Simulation summary

Sn2 Ta1 Ti3 (P$\bar{3}$m1), (10$\bar{1}$0)-oriented surface, 12.1 Å slab / DFT-PBEsol / work function φ: 4.21 eV
Na1 S2 Tb1 (R$\bar{3}$m), (11$\bar{2}$0)-oriented surface, 4.0 Å slab / DFT-PBEsol / electron affinity (EA): 3.97 eV
ordered Cs$_{0.5}$K$_{0.5}$HBr$_2$ (I422) / WC / G$_{Hill}$: 4.74 GPa / E$_{VRH}$: 12.64 GPa / frequency of the highest optical mode at Γ in the computed cell: 1131 1/cm / formation energy referenced to the I4/mcm phases of KHBr$_2$ and CsHBr$_2$: 11.43 meV/atom / polycrystalline Poisson's ratio ν (Hill average): 0.332
BaRuRhP2 (I-4m2), neutral Ru vacancy, 25-atom cell, from the pure elements / PET-OMAD-S (machine-learned potential) / formation energy: 2.10 eV
Mn1 O4 Ti1 (Cccm) / hybrid DFT (HSE06) / theoretical largest energy gap near the Fermi level: 3.034 eV / theoretical energy gap between occupied and unoccupied states: 3.034 eV / largest atomic spin magnetic moment: 2.734 Bohr magnetons
Cr1 N1 Nb1 (P4/nmm), (110)-oriented surface, 10.6 Å slab / mBEEF (remark: doubtful: it includes the strain energy of another functional's geometry) / γ$_{surf}$: 2.01 J/m2
C1 Mg1 Ti2 (R3m), phosphorus-on-carbon substitution (PC), 1 out of 7 / BEEF-vdW (remark: doubtful: it includes the strain energy of another functional's geometry) / substitutional energy: 0.43 eV
Al3 Ga4 P7 (Imm2) / hybrid DFT (HSE06) / theoretical largest energy gap near the Fermi level: 2.274 eV / theoretical energy gap between occupied and unoccupied states: 2.274 eV
corundum-type Ti2O3 (R-3c), Y substituting for Ti, 1 in 16 / DFT (r2SCAN) / substitutional energy: -0.55 eV
ordered BeSn$_{0.5}$Ge$_{0.5}$P$_2$ (I$\bar{4}$), (100)-oriented surface, 5.3 Å slab / DFT (LDA) (remark: doubtful: it includes the strain energy of another functional's geometry) / γ$_{surf}$: 1.09 J/m2
ordered YAs$_{0.75}$Sb$_{0.25}$ (Cmmm), germanium-on-antimony substitution (GeSb), 1 out of 4 / PET-MAD-S 1.6 (machine-learned potential) / substitutional energy: 1.07 eV
IrSF (P3m1), sheet, 1 layer / HISS / theoretical band gap: 3.68 eV